Q: What does r2SCAN meta-GGA give for Ag2Mn2GeS6 in C2/m?
A: The C46 is -1.2 GPa.

Q: What does r2SCAN meta-GGA give for Au₃Zn [R1]?
A: The ωp is 4.65 eV, the root-mean-square Fermi velocity is 8.07 ×10⁵ m/s, the product of resistivity and mean free path is 20.3 ×10⁻¹⁶ Ω m², the ωp,min is 4.63 eV, the ωp,max is 4.67 eV and the ρλ along the most favorable axis is 19.7 ×10⁻¹⁶ Ω m².

Task: estimate the HSE06 hybrid DFT result for Cs₃NpBr₆ in No. 14.
Answer: calculated Eg^dir 3.83 eV

Q: What does r2SCAN meta-GGA give for Fr₂NaRhF₆ in No. 225?
A: The compression modulus is 41 GPa.

Q: What does r2SCAN+SOC give for TlH₂PO₃Se in No. 8?
A: The spin splitting ΔEVB is 43 meV, the valence-band spin-splitting coefficient α is 0.33 eV Å, the conduction-band spin splitting is 50 meV and the spin-splitting coefficient αCB is 0.55 eV Å.

Task: estimate the r2SCAN meta-GGA result for Ho₂Au₂In in No. 127.
Answer: G-modulus 36.7 GPa, E-modulus 97.4 GPa, ν 0.33, D_calc 12.2 g cm⁻³, hydrostatic bulk modulus 93.2 GPa and universal anisotropy index A^U 0.46

Q: What does r2SCAN meta-GGA give for FeCo₂Al₈ in No. 71?
A: The G-modulus is 81.2 GPa, the E-modulus is 202 GPa, the ν is 0.24, the D_calc is 4.33 g cm⁻³, the hydrostatic bulk modulus is 128 GPa and the universal anisotropy index A^U is 0.82.

Task: estimate the r2SCAN meta-GGA result for Ag₁₄AuIn in No. 38.
Answer: Ag-4d N(EF) per eV per Ag atom 0.038, Au-5d N(EF) per eV per Au atom 0.063, In-5s N(EF) per eV per In atom 0.074 and In-5p N(EF) per eV per In atom 0.48

Task: estimate the r2SCAN meta-GGA result for the 121Sb Mössbauer spectrum of CoSbTe in No. 31.
Answer: Sb isomer shift relative to InSb -0.62 mm/s, e²qQ for Sb -13.14 mm/s, principal component of the electric field gradient at the antimony site 30.0 ×10²¹ V/m² and asymmetry parameter of the electric field gradient at Sb 0.10

Task: estimate the r2SCAN meta-GGA result for Y₂RuIrZn in No. 44.
Answer: ⟨V_Bader⟩(Y) 15.4 Å^3, ⟨V_Bader⟩(Ru) 24.6 Å^3, ⟨V_Bader⟩(Ir) 27.2 Å^3 and ⟨V_Bader⟩(Zn) 16.9 Å^3

Task: estimate the r2SCAN meta-GGA result for Sc₃Rh₄Sb in No. 166.
Answer: 3d orbital population per Sc atom (occupied states) 1.8, scandium 3d band centre (filled states only, Fermi level at zero) -2.81 eV, 4d orbital population per Rh atom (occupied states) 8.5, rhodium 4d band centre (filled states only, Fermi level at zero) -2.90 eV, 5s orbital population per Sb atom (occupied states) 1.5 and antimony 5s band centre (filled states only, Fermi level at zero) -10.91 eV

Task: estimate the r2SCAN meta-GGA result for Pt₂Al in No. 51.
Answer: C11 357 GPa, C12 176 GPa, C13 139 GPa, C22 335 GPa, C23 178 GPa and C33 375 GPa